vanadium tungsten silicide V$_{6}$WSi [Pm-3]
functional: HSE06 hybrid DFT
Poisson's ratio (Hill): 0.325
aggregate compressional wave velocity V$_{P}$: 6.459 km s⁻¹
shear sound speed (polycrystalline): 3.290 km s⁻¹
θ$_{D}$ from elastic constants: 463.2 K